Simulation summary

| compound | space group | method | ΔE_ads of undissociated H₂ at the r²SCAN level [eV] |
|---|---|---|---|
| Al2 Ni2 Si1 (112̄0) surface | P3m1 | DFT (r2SCAN) | -0.12 |